First-principles data

At the PBEsol level, Ce-doped monoclinic (P21/c) ZrO$_{2}$ with 12.5% of the cation sites substituted, the dopants filling adjacent cation planes in turn, normal to the polar phase's c axis (stress-free, Zr28Ce4O64 cell) (remark: not checked against measurements) shows a theoretical band gap (counting any defect levels) of 2.09 eV. At the LAK on r2SCAN geometries level, a Ga atom (bonded to 4 O; 3.34 Å from the defect) at interstitial H (charge -1; as H on metal; nearest metals Zn at 1.7 Å, Zn at 1.9 Å, Zn at 2.3 Å, Zn at 2.8 Å and Zn at 3.0 Å) in amorphous Ga-Zn-O with Ga:Zn = 1:1 (remark: such values missed their lab check; a learned potential made the glass; usually not the lowest form at this charge; includes a lasting rearrangement of the glass) shows a ⁷¹Ga quadrupole coupling constant (C_Q) of 8.5 MHz. At the r2SCAN+rVV10 level, an O atom (in C11H21O2; bonded to H and C; donating an H bond to O) of reacted 2,2,6,6-tetramethyl-3,5-heptanedione (enol) (turned into C11H21O2 (with H from the slab, on Si)) on Si(100)-(2×1), with one H on each dimer atom (coverage 0.42 per nm²) (remark: other products may be lower) shows a bond distance R(O–H) of 0.97 Å, a bond distance R(O–C) of 1.36 Å, a length of the hydrogen bond donated to oxygen, measured between H and the acceptor of 1.82 Å and a z − z(top heavy atom of the adsorbate-free surface) of 3.1 Å. At the transition-state theory on optB88-vdW//r2SCAN+rVV10 level, the reaction Ru(tmm)(CO)3 → Ru(tmm)(CO)2* + CO (Ru(tmm)(CO)3 = tricarbonyl(trimethylenemethane)ruthenium) at a full inhibitor layer of methanesulfonic acid (bound by MeSO3H + OH* → CH3SO3* + H2O; 3.4 per nm²), less one molecule per cell, on a-SiO$_{2}$ (4.1 OH/nm²) (1.45 nm² cell, gas at 10 Pa) (remark: not checked against measurements; one patch of a glass that a learned potential made; the slab has a lower form; with estimated vibrations) shows an E$_{a}$(from adsorbed state, 250 °C) in the Arrhenius rate law of 1.82 eV, a base-10 logarithm of the unimolecular rate constant from the adsorbed state in s⁻¹ at 250 °C of -5.6 and a log10 of the reaction probability at 250 °C of -14.3. At the B2GP-PLYP-D3(BJ)//ωB97X-D3(BJ) level, gaseous CClBrI2 (name: bromochlorodiiodomethane) shows a vertical ionization energy of 9.19 eV. At the PBE0-D3(BJ) level, gaseous RhCl(cod) (cod: 1,5-cyclooctadiene) shows a coordination bond length Rh-Cl, central atom to ligand of 2.269 Å, a min. d(Rh-C) (central atom–ligand) of 2.048 Å, a longest rhodium-carbon distance from centre to ligand of 2.118 Å, an IAO atomic charge at the Rh centre of 0.58 e and a net Bader charge on the Rh center of 0.53 e. According to harmonic transition-state theory on optB88-vdW//rev-vdW-DF2, the reaction H2* → 2 H* on Al-terminated θ-CuAl2(001) (remark: the same calculation in rev-vdW-DF2 missed its lab check on barriers) has a log10(k$_{f}$/s⁻¹) at 200 °C of 3.5, a log10(k$_{f}$/s⁻¹) at 300 °C of 4.5, a log10(k$_{f}$/s⁻¹) at 400 °C of 5.2, a log10 of the reverse rate constant in s⁻¹ at 300 °C, per site at unit coverages of 5.5 and a log10 γ at 300 °C, γ = reaction probability per gas-surface collision of -6.7. According to r2SCAN on HSE06 geometries, a vacancy of B in BN (space group F-43m) (charge -1, spin 1, about Cs symmetry, nucleus: B with 4 N at 1.52 to 1.59 Å, 1.52 Å from the atom with the most spin, mean of 4 alike) (remark: in a test radical the isotropic part was over 25% off the all-electron value) has a ¹¹B isotropic HFCC of -10.0 MHz and a b(¹¹B) (A∥ = a + 2b) of 1.39 MHz. According to PBE0-D3(BJ), the gas-phase reaction ZrMeCl3 → ZrMeCl2 + Cl has a Zr-Cl bond distance to the departing ligand in the reactant complex of 2.329 Å, a total Wiberg-Mayer bond order to the leaving ligand of 1.04, a relaxed force constant of the breaking bond of 237 N/m, a QTAIM charge of the leaving ligand in the reactant of -0.62 e and an electronic dissociation energy with fragments kept at their geometries in the reactant of 519 kJ mol⁻¹. At the r2SCAN on HSE06 geometries level, a vacancy of Si next to interstitial F in 4H-SiC (space group P63mc) (4H polytype, charge -2, spin 1/2, on the quasi-cubic site of Si, about Cs symmetry, nucleus: C with 4 Si at 1.86 to 1.90 Å, 2.86 Å from the atom with the most spin, mean of 2 alike) shows a Voronoi atomic spin population ρ of 0.035 electrons. At the r2SCAN on r2SCAN+rVV10 geometries level, an O atom (bonded to N) of intact adsorbed N2O on a-HfO$_{2}$ (6.7 OH/nm²) (coverage 0.84 per nm²) (remark: one small patch, and a learned potential made the glass) shows a ground-state q$_{Bader}$(O) of -0.34 e. At the r2SCAN level, a Zn atom (bonded to 4 O; 1.46 Å from the defect) at an O vacancy holding one H (charge -1; as H on metal; the missing O was bonded to 1 In, 2 Ga and 1 Zn; nearest metals Zn at 1.5 Å, Ga at 1.8 Å, Ga at 2.1 Å, Zn at 2.6 Å and In at 3.6 Å) in amorphous In-Ga-Zn oxide (In:Ga:Zn = 2:3:1) (remark: such values missed their lab check; a learned potential made the glass; metals trap two of the electrons, and in HSE06 such forms are almost never as stable as charge +1) shows a ⁶⁷Zn NMR quadrupolar coupling parameter C_Q of 6.3 MHz and a η$_{Q}$ of 0.27. According to LAK + Boltzmann transport with a constant relaxation time, GaPt$_{5}$P (space group P4/mmm, No. 123) (r2SCAN structure) (remark: the same calculation in r2SCAN missed its lab check on Hall coefficients for a constant mean free path; the lattice has imaginary phonons at 295 K in one or more functionals; a component's sign depends on the scattering that is assumed) has a low-field ordinary Hall constant at 295 K for a field applied along the a direction (positive if hole-like) of 8.96 ×10⁻¹⁰ m³/C, a low-field ordinary Hall coeff. (295 K, B ∥ c, n-type negative) of 10.8 ×10⁻¹⁰ m³/C and an ordinary Hall effect (OHE) coefficient averaged over orientations at 295 K (weak field, negative for electrons) of 9.58 ×10⁻¹⁰ m³/C. According to r2SCAN, V_O–H complex near the a-SiO$_{2}$/a-InGaZnO$_{4}$ interface, model 2 (0.4 Å into the amorphous SiO2 from interface 1) (remark: one site in one model; includes a wider rearrangement of the stack; the passivant doesn't stay bonded at the defect; an unsure charge correction; its depth differs with its charge; not checked against measurements) has an E$_{b}$(H) at E$_{F}$ = E$_{V}$ of a-InGaZnO$_{4}$ (vs. free H atom, E$_{b}$ > 0 means bound) of 5.24 eV and a detachment energy of hydrogen as a free atom when the Fermi level lies at midgap of amorphous InGaZnO$_{4}$ of 4.46 eV. At the r2SCAN+rVV10 level, single V atom on freestanding 1T-SnS$_{2}$ monolayer with one S vacancy in the top S layer (remark: not checked against measurements; assumes that the spin changes freely) shows an out-of-plane migration barrier through the layer, starting at the deepest site of 2.71 eV. At the r2SCAN + spin-orbit coupling level, AuZr$_{2}$ (space group I4/mmm, No. 139) (r2SCAN structure) (remark: the lattice has imaginary phonons at 295 K in one or more functionals) shows a ballistic conductance per unit area across the (001) plane of 0.351 ×10¹⁵ S/m², a ballistic conductance per unit area across the (100) plane of 0.382 ×10¹⁵ S/m², a ballistic conductance per unit area across the (110) plane of 0.370 ×10¹⁵ S/m², a ballistic conductance per unit area across the (101) plane of 0.377 ×10¹⁵ S/m² and a ballistic conductance per unit area across the (111) plane of 0.370 ×10¹⁵ S/m². At the harmonic transition-state theory on RPBE//rev-vdW-DF2 level, *AlBr$_{2}$I → *AlBr$_{2}$ + *I on Al$_{3}$Ti(110) (Al-terminated) (remark: no saddle was found on the path) shows a log10(k$_{f}$/s⁻¹) at 200 °C of 12.7, a log10(k$_{f}$/s⁻¹) at 300 °C of 12.9, a log10(k$_{f}$/s⁻¹) at 400 °C of 13.0, a log10 of the reverse rate constant in s⁻¹ at 300 °C, per site at unit coverages of 11.7 and a log10 γ at 300 °C, γ = reaction probability per gas-surface collision of 0.0. At the LC-ωPBE-D3(BJ)/SMD//B3LYP-D4 with no outer waters level, the aqueous conversion of [Hg(NH3)2(H2O)3]²⁺ (trigonal bipyramidal, singlet) to [Hg(NH3)2]²⁺ (linear, singlet) (balanced by liquid water) (remark: not checked against measurements) shows a change in standard Gibbs free energy at 25 °C of -11.3 kJ mol⁻¹. At the r2SCAN level, an O atom (bonded to 1 Ga and 2 Zn; 3.78 Å from the defect) at interstitial H (charge -1; as a hydroxyl; nearest metals Zn at 2.5 Å, Zn at 2.5 Å, Zn at 2.5 Å, Ga at 3.2 Å and Ga at 3.2 Å) in amorphous 1:2:1 indium-gallium-zinc oxide (remark: such values missed their lab check; a learned potential made the glass; metals trap two of the electrons, and in HSE06 such forms are almost never as stable as charge +1; includes a lasting rearrangement of the glass) shows a C_Q(¹⁷O) of 2.95 MHz and a η$_{Q}$ of 0.41. According to rev-vdW-DF2//r2SCAN+rVV10, TaCl5 adsorbed on a full inhibitor layer of butanethiol (bound by BuSH → C4H9S* + ½ H2; 5.9 per nm²), less one molecule per cell, on clean molybdenum (110) surface (1.54 nm² cell) (remark: not checked against measurements; its electronic state is in doubt; the adsorbed precursor is ionized, so this holds only at about one per cell) has an energy of molecular adsorption, with negative values meaning bound of -0.63 eV. At the r2SCAN level, interstitial H in a non-crystalline In-Ga-Zn mixed oxide (In:Ga:Zn = 2:2:1 by moles of metal) (168-atom sample no. 8) (remark: a learned potential made the glass; not checked against measurements) shows a ⟨E⟩ over all O sites minus E of the most stable configuration found, charge state +1 of 0.80 eV and an energy scatter (1σ) over all O sites, charge +1 of 0.38 eV. According to r2SCAN, CsHgBr3 (space group Pm-3m) (remark: without dispersion, so weakly bound layers or chains may lie too far apart) has an a of 5.601 Å. Measurements on it find a = 5.78 Å (E2_1 (perovskite type), listed as cubic, diffraction). At the RPBE level, 2-atom Ag nucleus on a W(110) substrate (lowest form found, unreacted with the surface) (remark: the same calculation in r2SCAN+rVV10 missed its lab check) shows an energy gain per atom on clustering of isolated adatoms (positive if clustering is favorable) of 0.01 eV, an E$_{detach}$ (one atom to an isolated adatom) of 0.03 eV, an E$_{form}$ per atom (vs. bulk metal) of -0.31 eV and a binding energy per atom relative to free atoms (positive = bound) of 2.33 eV. According to a mean-field microkinetic model on r2SCAN+rVV10//rev-vdW-DF2 (worse than guessing on published processes), thermal ALD, film: CoSi$_{2}$, starting surface: CoSi$_{2}$(111), Si-terminated, pulse sequence: CoCl$_{2}$, SiH$_{3}$Cl (doses: 10 Pa for 2 s then 100 Pa for 10 s, with 5 s purges) (remark: this model missed its lab check; growth from the precursor alone may be false; some by-products' volatility is assumed; saturation is unsure, as dense layers rebuild the surface; self-limited growth; the amount may depend on the film's assumed reach) has a net Co growth per cycle at 300 °C of 16 atoms/nm², a net Si growth per cycle at 300 °C of 25 atoms/nm², a net Co growth per cycle at 400 °C of 25 atoms/nm² and a net Si growth per cycle at 400 °C of 50 atoms/nm².